compound  symmetry  system  functional  result
RhC₆N₆H₃  P3̄1m  -  PBEsol  average volume per atom 14 Å³ per atom
CaPt₆B₂  P6/mmm  at 1.5 GPa  r²SCAN  density of states within about 0.2 eV of the Fermi energy 0.283 states/eV per atom
MgZn5Te6  P3m1  -  SevenNet-0 (machine-learned potential)  Voigt–Reuss–Hill shear modulus 15.01 GPa; Young's modulus E in the Hill approximation 40.21 GPa; C11 62.55 GPa; C12 33.95 GPa; C13 27.55 GPa; C33 72.05 GPa
CsCl-type RuAl  -  +1.6% biaxial strain in the (110) plane  PBEsol+SOC  density of states within about 0.2 eV of the Fermi energy 0.796 states/eV per atom; Fermi-surface average of vF 5.447 10⁵ m/s